Crystal & Symmetry & System & Theory & Remark & Result \\
\hline
BaSn2O3 & Imma & (001) surface, 5.1 Å film & optPBE-vdW & - & surface energy σ 0.36 J/m² \\
Co4V2SiGe3 & Amm2 & - & HISS & - & calculated E$_{gap}$ 0.00 eV \\
LiRhSe$_2$ & P-3m1, trigonal & - & MS2 & - & hole effective mass (harmonic mean over directions) 0.732 m₀ \\
Ti$_3$WIr$_2$ & - & (110) surface slab, about 9 Å thick ({110} on the underlying cubic axes), with Rh for the outermost Ir & HSE06 hybrid DFT & - & calculated E$_{gap}$ 0.00 eV \\
La$_2$MnIr$_3$ & R-3m, rhombohedral & neutral missing manganese atom, 24-atom cell & r2SCAN+rVV10 & - & density of states within about 0.4 eV of the Fermi energy 0.631 states/eV per atom; degree of spin polarisation around E$_F$ -2.37 %; net μ$_{spin}$ per cell 10.16 μB; maximum atom-resolved spin moment 3.600 μB \\
Rh$_3$Pt & I4/mmm, tetragonal & (100) slab, 9.5 Å film & PET-MAD-S 1.6 (machine-learned potential) & - & surface energy σ 2.54 J/m² \\
Zn$_7$Al & Fm-3m, cubic & silicon atom occupying an aluminum lattice site, 1 in 4 & HSE06 hybrid DFT & - & density of states within about 0.4 eV of the Fermi energy 0.277 states/eV per atom \\
BaAgSbSe$_3$ & P2$_1$/m, monoclinic & (010) slab, 4.2 Å film & HLE17 & - & E$_{vac}$ − E$_{VBM}$ 5.81 eV \\
Au2Ag6Sb & Immm & - & HSE06 hybrid DFT & - & density of states within about 0.2 eV of the Fermi energy 0.214 states/eV per atom \\
Sc6Zn6Sn2Si & C2/m & - & PET-OMat-S (machine-learned potential) & - & average volume per atom 18.8 Å3/atom \\
HfZrAg & I4mm & (110) surface, 11.3 Å film & HSE06 hybrid DFT & doubtful: it includes the strain energy of another functional's geometry & surface energy σ 2.00 J/m² \\
CaY$_2$Te$_3$ & Immm, orthorhombic & (010) slab, 9.2 Å film & r2SCAN meta-GGA & - & surface energy σ 0.41 J/m² \\